gas-phase silylation TS for MoCl4 + SiH4 → Mo(SiH3)Cl3 + HCl, triplet path / ωB97X-D3(BJ) / forming H–Cl bond length: 1.61 Å / Mayer bond order of the developing hydrogen–chlorine bond: 0.38
activated complex in the gas-phase protolytic reaction between GeCl4 and HI that yields GeCl3I and HCl, singlet path / ωB97X-D3(BJ) / forming H–Cl bond length: 1.49 Å / Mayer bond order of the developing hydrogen–chlorine bond: 0.53
the gas-phase protolysis IrCl3 + CH3OH → Ir(CH3O)Cl2 + HCl / ωB97X-D3(BJ) / length of the new hydrogen–chlorine bond in the second reaction product: 1.28 Å / MBO(H–Cl) for the new bond in the second product: 0.99
entrance-channel complex of the protolysis TiCl4(g) + HN(CH3)2(g) → Ti(N(CH3)2)Cl3(g) + HCl(g), singlet / ωB97X-D3(BJ) / hydrogen–chlorine distance for the bond that the reaction forms: 2.91 Å / Mayer bond order of the new H–Cl bond made by the reaction: 0.00
the transition state of the gas-phase protolysis ZrCl4 + H2O2 → Zr(OOH)Cl3 + HCl, singlet path / ωB97X-D3(BJ) / forming H–Cl bond length: 1.42 Å / Mayer bond order of the developing hydrogen–chlorine bond: 0.67
the reactant complex of the gas-phase protolysis BCl3 + HN(CH3)2 → BCl2N(CH3)2 + HCl, singlet / ωB97X-D3(BJ) / hydrogen–chlorine distance for the bond that the reaction forms: 2.81 Å / Mayer bond order of the new H–Cl bond made by the reaction: 0.00
gas-phase protolysis transition state [NbCl5···(CH3)2NNH2]‡ leading to Nb(CH3N(CH3)NH)Cl4 + HCl, singlet path / ωB97X-D3(BJ) / forming H–Cl bond length: 1.49 Å / Mayer bond order of the developing hydrogen–chlorine bond: 0.60
activated complex in the gas-phase protolytic reaction between RuCl4 and CH3OH that yields Ru(CH3O)Cl3 and HCl, singlet path / ωB97X-D3(BJ) / forming H–Cl bond length: 1.54 Å / Mayer bond order of the developing hydrogen–chlorine bond: 0.55
transition state for the gas-phase reaction of SiCl3(CH2CH2CH3) with Si(OH)2(OSiH3)2 to give Si(OH)(OSiH3)2(OSiCl2(CH2CH2CH3)) and HCl, singlet path; second reactant: a molecular model of a geminal silanol; surface modeled: silica / ωB97X-D3(BJ) / forming H–Cl bond length: 1.76 Å / Mayer bond order of the developing hydrogen–chlorine bond: 0.33
the transition state of the gas-phase reaction SiCl(CH3)3 + SiH3NHSiH3 → Si(CH3)3(N(SiH3)2) + HCl, singlet path; second reactant: a molecular model of an imide bridge; surface modeled: silicon nitride / ωB97X-D3(BJ) / forming H–Cl bond length: 2.11 Å / Mayer bond order of the developing hydrogen–chlorine bond: 0.12
prereaction complex for gas-phase formation of CuI and HCl from CuCl and HI by protonolysis, singlet / ωB97X-D3(BJ) / hydrogen–chlorine distance for the bond that the reaction forms: 5.00 Å / Mayer bond order of the new H–Cl bond made by the reaction: 0.00
activated complex in the gas-phase protolytic reaction between AlCl3 and HCOOH that yields Al(HCOO)Cl2 and HCl, singlet path / ωB97X-D3(BJ) / forming H–Cl bond length: 1.29 Å / Mayer bond order of the developing hydrogen–chlorine bond: 0.93
transition state for the gas-phase reaction of SiCl3(CH2CH2CH3) with Si(OH)(CH3)(OSiH3)2 to give Si(CH3)(OSiH3)2(OSiCl2(CH2CH2CH3)) and HCl, singlet path; second reactant: a molecular model of a silanol beside a methyl; surface modeled: a low-k organosilicate / ωB97X-D3(BJ) / forming H–Cl bond length: 1.78 Å / Mayer bond order of the developing hydrogen–chlorine bond: 0.33
the gas-phase reaction HfCl4 + Si(OOH)(OSiH3)3 → Hf(OOSi(OSiH3)3)Cl3 + HCl, second reactant: a molecular model of a hydroperoxide; surface modeled: silica / ωB97X-D3(BJ) / length of the new hydrogen–chlorine bond in the second reaction product: 1.28 Å / MBO(H–Cl) for the new bond in the second product: 0.99
gas-phase silylation TS for NbCl5 + SiH2Cl2 → Nb(SiHCl2)Cl4 + HCl, singlet path / ωB97X-D3(BJ) / forming H–Cl bond length: 1.47 Å / Mayer bond order of the developing hydrogen–chlorine bond: 0.51
activated complex in the gas-phase protolytic reaction between SiCl(CH3)3 and HI that yields SiI(CH3)3 and HCl, singlet path / ωB97X-D3(BJ) / forming H–Cl bond length: 1.38 Å / Mayer bond order of the developing hydrogen–chlorine bond: 0.70